formula & symmetry & system & method & remark & result \\
\hline
MgMnPt2N & P4/mmm & - & HSE & not the ground state & density of states N(E) averaged over approximately E_F ± 0.2 eV 0.195 states/eV per atom; near-E_F spin polarization -17.36 %; largest local spin magnetic moment μ_spin 3.807 μB \\
Ga5AlN2Sb4 & P3m1 & - & DFT-LDA & - & calculated E_gap 0.00 eV \\
V2Fe & P-3m1, No. 164 & - & PET-OMat-S (machine-learned potential) & - & second-order elastic constant C44 106.4 GPa; Voigt-Reuss-Hill Poisson ratio ν_VRH 0.311; longitudinal acoustic velocity (polycrystalline average) 6.587 km/s; speed of sound (shear waves, polycrystal) 3.453 km/s; Debye temperature Θ_D from the average sound velocity 500.0 K \\
Zr5TaRu8Ga2 & P2/m, No. 10 & +2.4% biaxial strain in the (100) plane & SevenNet-l3i5 (machine-learned potential) & - & energy relative to the unstrained structure 11.56 meV/atom; avg. in-plane stress (+ = tension) 4.955 GPa \\
SnTiSe4 & P-42c, No. 112 & at 1.5 GPa & HSE & doubtful & calculated min. direct gap 1.008 eV \\
MgY2Ni4Si3 & P-4m2, No. 115 & +1.5% biaxial strain in the (110) plane, other dimensions held & rMGGAC & doubtful: the run may have ended in a false, metastable or unconverged electronic or spin state & density of states N(E) averaged over approximately E_F ± 0.2 eV 0.642 states/eV per atom \\
La2SiBr2 & R-3m, No. 166 & - & rVV10 & - & second-order elastic constant C33 32.81 GPa; second-order elastic constant C44 11.41 GPa; Voigt-Reuss-Hill Poisson ratio ν_VRH 0.273 \\
TiTaSe4 & C2/m, No. 12 & - & r2SCAN+rVV10 & - & volume per atom 22.2 Å3/atom \\
In3Al2BP6 & P3m1, No. 156 & - & r²SCAN & - & lattice constant a 3.926 Å; c 19.42 Å; ρ 3.811 g cm⁻³; mean nearest-neighbour (NN) spacing 2.329 Å \\
MgHgZnTe3 & Imm2, No. 44 & +5.4% shear strain between [010] and [001] & MACE-MPA-0+D3(BJ) (machine-learned potential) & - & energy relative to the unstrained structure 6.188 meV/atom; shearing stress (τ) 1.134 GPa \\
cesium uranate (Cs2UO4) & I4/mmm, No. 139 & - & r2SCANh & - & calculated E_gap 3.14 eV \\
La2PdAs2 & P63/mmc & +3% biaxial strain in the (0001) plane & r²SCAN & doubtful: the gap is so narrow that the bands may be crossed or inverted & calculated min. direct gap 0.572 eV \\
SrY2S3 & P-3m1, No. 164 & P3m1 order with 17% unlike pairs & HSE & - & calculated E_gap 0.00 eV \\
RhLi7 & Fm-3m, No. 225 & +2.25% shear strain between [001] and [110] & GGA-PBEsol & - & density of states N(E) averaged over approximately E_F ± 0.2 eV 0.399 states/eV per atom; energy relative to the unstrained structure 0.563 meV/atom; shearing stress (τ) 0.487 GPa \\
Mg2Zr2CoPdIn2 & P-4m2 & - & SevenNet-l3i5 (machine-learned potential) & doubtful: it relaxed to a cell whose proportions differ from the given one's by over 8% & volume per atom 19.0 Å3/atom \\
Rh3ReAs4 & Pm, No. 6 & +2% biaxial strain in the (001) plane, other dimensions held & GGA-PBEsol & - & calculated E_gap 0.00 eV \\
Ni3PO7 & R3m, No. 160 & - & SevenNet-0 (machine-learned potential) & not the ground state & volume per atom 11.3 Å3/atom \\
thionyl chloride (SOCl2) & P21/c, No. 14 & - & HSE06+D3 & doubtful & directionally averaged hole effective mass (harmonic mean) 6.118 m_e \\
HfCrIr6 & P4/mmm, No. 123 & - & r2SCAN-L & - & volume per atom 14.8 Å3/atom \\
ZnSnHg4S2Se4 & Cm, No. 8 & - & HSE & - & calculated min. direct gap 1.346 eV \\
LaAlSe3 & R-3c, No. 167 & - & GGA-PBEsol & - & electron effective mass 0.69 m_e \\
PdPt3GeSi3 & R3m, No. 160 & - & r²SCAN & - & volume per atom 15.1 Å3/atom \\
GeSi7C2 & Cm, No. 8 & - & HSE & doubtful & calculated min. direct gap 0.812 eV \\
InSb2Se & P-1, No. 2 & - & GGA-PBEsol & - & volume per atom 30.7 Å3/atom \\